Simulation summary

HSE06 ΔSCF on r2SCAN+rVV10 geometries predicts that an O atom (in CH2O2; bonded to C, and to Si of the surface; accepting an H bond from O) of reacted HCOOH (turned into C2H5O2 (with CH3 from the slab, on Si)) on low-cristobalite SiO₂ (101) facet carrying trimethylsilyloxy groups at 2.4/nm² and OH at 2.4/nm² (surface concentration Γ = 0.61 nm⁻²) (remark: its lab check passed, but had no case like this; one of several forms of this termination; other products may be lower) has an E_B(O 1s) (adsorbate-free surface E_vac = 0, calibrated to one experimental line) of 536.98 eV and a ΔBE(O 1s) vs. the substrate peak of -0.25 eV. r2SCAN ΔSCF on r2SCAN+rVV10 geometries predicts that an O atom (in C5HF6O2; bonded to C, and to Hf of the surface; one of 2 alike) of reacted hexafluoroacetylacetone (enol) (split into C5HF6O2 (on Hf) and H (on O)) on bare monoclinic-phase HfO₂ (1̄11) substrate (surface concentration Γ = 0.76 nm⁻²) (remark: its lab check passed, but had no case like this; other products may be lower; less sure, as electrons probably drifted into a level that the hole pulls down) has an E_B(O 1s) (adsorbate-free surface E_vac = 0, calibrated to one experimental line) of 537.41 eV, a ΔBE(O 1s) vs. the substrate peak of 1.93 eV and a screening component of the substrate-referenced oxygen 1s binding-energy shift of 0.72 eV.